First-principles data

monoclinic HfO2, technetium-on-hafnium substitution, charge -1, spin 1, about C1 symmetry, nucleus: O with 3 Hf at 2.12 to 2.23 Å and 1 Tc at 2.23 Å, 2.23 Å from the atom with the most spin; hybrid DFT (HSE06); isotropic ¹⁷O hyperfine constant A_iso: -6.53 MHz; uniaxial hyperfine constant b of the oxygen-17 nucleus (A∥ = a + 2b): -1.91 MHz; ¹⁷O NQCC: -1.32 MHz; electric field gradient asymmetry parameter: 0.76; integrated spin magnetization in the atom's Voronoi volume: 0.028 electrons; local s-channel spin population (PAW-sphere projection): 0.001 electrons
quartz (silica) in P3_221, No. 154, S-B pair (SO–BSi), charge 0, spin 1/2, about C1 symmetry, nucleus: O with 2 Si at 1.61 Å, 3.19 Å from the atom with the most spin; PBEsol on HSE06 geometries; isotropic ¹⁷O hyperfine constant A_iso: -6.34 MHz; uniaxial hyperfine constant b of the oxygen-17 nucleus (A∥ = a + 2b): -2.53 MHz; ¹⁷O NQCC: -5.21 MHz; integrated spin magnetization in the atom's Voronoi volume: 0.019 electrons
HfZrO4 in Pc, Ta on Hf's site next to Y on Zr's site, polar orthorhombic phase, Hf and Zr in alternate (001) planes, charge -1, spin 1/2, about C1 symmetry, nucleus: O with 1 Ta at 2.09 Å, 2 Zr at 2.13 to 2.25 Å and 1 Hf at 2.28 Å, 2.09 Å from the atom with the most spin; DD-PBE0 on HSE06 geometries; isotropic ¹⁷O hyperfine constant A_iso: 2.05 MHz; uniaxial hyperfine constant b of the oxygen-17 nucleus (A∥ = a + 2b): -2.64 MHz; ¹⁷O NQCC: -1.56 MHz; integrated spin magnetization in the atom's Voronoi volume: 0.025 electrons
HfSiO4 (hafnium silicate) in I4_1/amd, No. 141, Y at the Hf position (YHf), charge 0, spin 1/2, about C1 symmetry, nucleus: O with 1 Si at 1.64 Å and 2 Hf at 2.14 to 2.26 Å, 2.66 Å from the atom with the most spin; PBEsol on HSE06 geometries (remark: the defect's images may have set the spin's place); isotropic ¹⁷O hyperfine constant A_iso: -3.81 MHz; uniaxial hyperfine constant b of the oxygen-17 nucleus (A∥ = a + 2b): -2.74 MHz; ¹⁷O NQCC: 3.10 MHz; integrated spin magnetization in the atom's Voronoi volume: 0.016 electrons